First-principles data

According to hybrid DFT (HSE06), C_Hf in hafnon (HfSiO₄) has a nearest-neighbor C-O distance (charge state -3) of 1.27 Å and a displacement of C from the lattice site in charge state -3 of 1.37 Å.